Relaxed structures from a DFT study of the reaction I* + H* → HI(g) (recombinative desorption) at two bonded surface atoms (Ge-I and Ge-H) on otherwise H-covered Ge(110)

They can include metastable forms and reference structures, such as a clean host or a free molecule. Learned potentials proposed many of the starting structures, and made any amorphous part.

A slab (Ge60H23I), relaxed in r2SCAN+rVV10 with the first 24 atoms held:
84
Lattice="12.0007 0 0 0 11.3144 0 0 0 25" pbc="T T F"
H 0 0.889 6
H 4 0.889 6
H 8.001 0.889 6
H 2 3.354 6
H 6 3.354 6
H 10.001 3.354 6
H 0 6.546 6
H 4 6.546 6
H 8.001 6.546 6
H 2 9.011 6
H 6 9.011 6
H 10.001 9.011 6
Ge 0 0 7.257
Ge 4 0 7.257
Ge 8.001 0 7.257
Ge 2 4.243 7.257
Ge 6 4.243 7.257
Ge 10.001 4.243 7.257
Ge 0 5.657 7.257
Ge 4 5.657 7.257
Ge 8.001 5.657 7.257
Ge 2 9.9 7.257
Ge 6 9.9 7.257
Ge 10.001 9.9 7.257
Ge 0 1.416 9.235
Ge 4 1.413 9.238
Ge 8 1.415 9.235
Ge 2.002 2.828 9.236
Ge 5.998 2.828 9.236
Ge 10 2.829 9.236
Ge 0.002 7.073 9.235
Ge 4 7.074 9.239
Ge 7.998 7.074 9.235
Ge 2 8.486 9.238
Ge 6 8.486 9.238
Ge 10.001 8.48 9.233
Ge 2.001 4.245 11.226
Ge 5.999 4.245 11.226
Ge 10 4.255 11.22
Ge 0.002 5.664 11.229
Ge 4 5.663 11.241
Ge 7.997 5.664 11.229
Ge 2 9.894 11.234
Ge 6 9.894 11.234
Ge 10 9.889 11.224
Ge 4 11.309 11.229
Ge 8.004 11.307 11.22
Ge 11.997 11.307 11.22
Ge 4 1.401 13.225
Ge 8.015 1.416 13.2
Ge 11.986 1.417 13.2
Ge 1.995 2.809 13.2
Ge 6.005 2.808 13.2
Ge 10 2.844 13.207
Ge 0 7.071 13.229
Ge 4 7.096 13.24
Ge 8 7.072 13.228
Ge 1.99 8.498 13.246
Ge 6.009 8.499 13.246
Ge 10 8.487 13.228
Ge 4 5.559 15.147
Ge 8.011 0.012 15.18
Ge 11.99 0.013 15.181
Ge 1.971 4.219 15.182
Ge 6.029 4.22 15.182
Ge 10.001 4.256 15.193
Ge -0.001 5.641 15.201
Ge 8.001 5.641 15.2
Ge 1.98 9.941 15.211
Ge 6.019 9.942 15.21
Ge 10 9.932 15.19
Ge 4 11.299 15.211
H 4 0.9 16.449
H 8.024 0.92 16.424
H 11.976 0.921 16.425
H 2.002 3.339 16.444
H 6 3.339 16.443
H 10.001 3.35 16.438
H 10 9.043 16.448
H 0.015 6.526 16.459
H 7.985 6.526 16.458
H 1.927 9.06 16.466
H 6.073 9.062 16.466
I 4 6.81 17.397
